DFT results

| Crystal | Symmetry | Case | Theory | Remark | Surface energy [J/m²] |
|---|---|---|---|---|---|
| A7 Sb | - | (0001) surface plane, 14.7 Å film | PBE+D3(BJ) | - | 0.44 |
| NiAl | R-3m | (11-20) surface, 4.1 Å film | EAM (force field) | - | 1.81 |
| B2 AgSc | - | (1 1 0) surface plane, 12.2 Å film | rev-vdW-DF2 | doubtful: it includes the strain energy of another functional's geometry | 1.30 |
| galena (PbS) | - | (1 1 0) surface plane, 10.4 Å film | PBEsol | - | 0.55 |
| AlGaSb2 | Cm | (0 1 0) surface plane, 5.5 Å film | WC | doubtful: it includes the strain energy of another functional's geometry | 0.33 |
| FePtSi4 | R-3m | (11-20) surface, 5.7 Å film | PET-OMat-S (machine-learned potential) | - | 1.38 |
| β-WP2 | - | (0 1 0) surface plane, 22.4 Å film | PBEsol | doubtful: it includes the strain energy of another functional's geometry | 1.70 |
| TiZrN2 | C2/m | (0 1 0) surface plane, 14.0 Å film | LDA | doubtful: it includes the strain energy of another functional's geometry | 2.97 |
| Ni3Pd2 | C2/m | (1 0 0) surface plane, 3.7 Å film | PBEsol | - | 2.23 |
| LaSbTe | P4/nmm | (1 0 0) surface plane, 10.9 Å film | optB88-vdW | doubtful: it includes the strain energy of another functional's geometry | 0.97 |
| CeSrO3 | P3m1 | (11-20) surface plane, 7.7 Å film | MACE-MPA-0 (machine-learned potential) | - | 0.76 |
| B27 TiSi | - | (1 0 0) surface plane, 6.5 Å film | PBEsol | - | 2.55 |
| ZnMg3O4 | P3m1 | (11-20) surface plane, 6.4 Å film | TPSS | doubtful: it includes the strain energy of another functional's geometry | 1.28 |
| MoWNb | Fmm2 | (0 1 0) surface plane, 9.0 Å film | PBE | doubtful: it includes the strain energy of another functional's geometry | 2.79 |
| Nb2O5 | Pmmn | (0 1 0) surface plane, 6.4 Å film | PBE | doubtful: it includes the strain energy of another functional's geometry | 0.49 |
| TiHfO4 | Pc | (0 1 0) surface plane, 4.7 Å film | PBEsol | - | 1.02 |